Calculated properties

| Formula | Symmetry | Functional | Remark | Theoretical E$_{b}$ of the optical-gap exciton [eV] |
|---|---|---|---|---|
| Ga$_{2}$ZnSe$_{4}$ | P2$_{1}$/m | the Wannier-Mott model (on r²SCAN's masses and permittivity) | by the Wannier-Mott model | 0.07 |